Simulation summary

MgAu4CuAl2 (space group R-3m), (10-10) surface, 6.4 Å film | vdW-DF-cx (remark: doubtful: it includes the strain energy of another functional's geometry) | γ_surf 1.60 J m⁻²
HgP₂ (space group Pna2₁), (100) facet, 9.8 Å slab | GAM (remark: doubtful: it includes the strain energy of another functional's geometry) | γ_surf 0.28 J m⁻²
AuAl (space group P4/nmm), (001) surface, 21.0 Å film | LDA (remark: doubtful: it includes the strain energy of another functional's geometry) | γ_surf 1.14 J m⁻²
GaAl4N5 (space group I-4), (100) surface, 7.0 Å film | PBEsol | γ_surf 4.12 J m⁻²
IrPTe (space group Pbca), (001) facet, 12.2 Å slab | PBEsol | γ_surf 0.89 J m⁻²
CaRuCoSi₂ (space group I-4m2), (100) facet, 8.0 Å slab | HSE06 (remark: doubtful: it includes the strain energy of another functional's geometry) | γ_surf 2.03 J m⁻²
K₂MgH₄ (space group I4/mmm), (001) facet, 6.7 Å slab | PBEsol+D3 (remark: doubtful: it includes the strain energy of another functional's geometry) | γ_surf 0.24 J m⁻²
Ta₅Ru₆Ni (space group Immm), (001) facet, 19.1 Å slab | HSE06 (remark: doubtful: it includes the strain energy of another functional's geometry) | γ_surf 2.84 J m⁻²
vacancy-ordered double perovskite K2TiCl6 (space group Fm-3m), (111) surface, 22.5 Å film | r2SCAN | γ_surf 0.08 J m⁻²
CoCuSn₄ (space group R-3m), (11-20) facet, 8.8 Å slab | PBEsol | γ_surf 0.75 J m⁻²
Ga5AlN3As3 (space group P31m), (10-10) surface, 16.0 Å film | vdW-DF-cx (remark: doubtful: it includes the strain energy of another functional's geometry) | γ_surf -0.10 J m⁻²
PtNi₄Cu₄ (space group I4/mmm), (110) facet, 10.7 Å slab | HSE03 (remark: doubtful: it includes the strain energy of another functional's geometry) | γ_surf 1.80 J m⁻²
La₂WMoC₃ (space group Cm), (010) facet, 3.4 Å slab | HSE06 (remark: doubtful: it includes the strain energy of another functional's geometry) | γ_surf 1.55 J m⁻²
Ti3VC2N2 (space group Cm), (010) surface, 5.9 Å film | HISS (remark: doubtful: it includes the strain energy of another functional's geometry) | γ_surf 3.35 J m⁻²
Cd₃Se₂Te (space group Imm2), (010) facet, 6.6 Å slab | HSE06 | γ_surf 0.33 J m⁻²
ordered Mg₀.₅Cd₀.₅Se₀.₇₅Te₀.₂₅ (space group R3m), (11-20) facet, 10.8 Å slab | r2SCAN | γ_surf 0.38 J m⁻²
Zr₃RhPd₂Al₃ (space group P-62m), (10-10) facet, 18.5 Å slab | BEEF-vdW (remark: doubtful: it includes the strain energy of another functional's geometry) | γ_surf 1.91 J m⁻²
Cd₃O₂S (space group Cc), (010) facet, 5.7 Å slab | r2SCAN | γ_surf 0.59 J m⁻²
orthorhombic-I hafnium(IV) oxide (space group Pbca), (010) facet, 5.0 Å slab | N12 (remark: doubtful: it includes the strain energy of another functional's geometry) | γ_surf 1.60 J m⁻²
ordered InP₀.₂As₀.₂Sb₀.₆ (space group Imm2), (010) facet, 4.5 Å slab | PBEsol | γ_surf 0.41 J m⁻²
NiAu5In4 (space group C2/m), (110) surface, 11.8 Å film | PBEsol | γ_surf 0.86 J m⁻²
Pt₃Sn₄ (space group C2/m), (001) facet, 16.2 Å slab | r2SCAN | γ_surf 0.84 J m⁻²
Sr₂Ni₂As₂N (space group C2/m), (010) facet, 4.0 Å slab | HSEsol (remark: doubtful: it includes the strain energy of another functional's geometry) | γ_surf 0.93 J m⁻²
NbCu₂ (space group P6₃/mmc), (10-10) facet, 4.2 Å slab | PBEsol | γ_surf 2.07 J m⁻²